First-principles data

r2SCAN meta-GGA run on FePd5Sb (P4/mmm), neutral Sb vacancy, 28-atom cell, from the pure elements finished: energy of formation = 3.27 eV
r2SCAN meta-GGA run on (100) tetragonal SrMgHfPt2 surface (I-4m2), thickness t = 6.5 Å finished: E_surf = 1.20 J/m2
r2SCAN+SOC run on monoclinic Ti4In9Hg (Pm), dopants close together (remark: doubtful: the average over energy may be far from the value at the Fermi level itself, and can even change the other way) finished: electronic density of states near the Fermi level (within about 0.4 eV) = 0.675 states/eV per atom
r2SCAN meta-GGA run on MgIn2Bi (P4/mmm), Cd substituting for In, 1 in 16 (remark: doubtful) finished: electronic density of states near the Fermi level (within about 0.4 eV) = 0.410 states/eV per atom
PET-OMat-S (machine-learned potential) run on Cu2GeSeTe2 (Imm2) finished: softest optical mode frequency at q = 0 (negative if unstable) = 47.89 1/cm
MS0 run on trigonal Ta3MoC2 (P3m1), neutral Mo on the Ta site (site 1 of 3), 24-atom cell, chemical potentials of the pure elements (remark: doubtful: it includes the strain energy of another functional's geometry) finished: energy of formation = 1.02 eV
HLE17 run on (100) orthorhombic Cu2SiSeTe2 surface (Cmc21), thickness t = 12.2 Å finished: ionization potential (IP) = 5.90 eV
HISS run on (100) tetragonal NpPd2Ge2 surface (I4/mmm), thickness t = 4.1 Å (remark: doubtful: the result may have an error that comes from the set-up or the analysis) finished: maximum spin magnetic moment on a single atom = 3.826 μ_B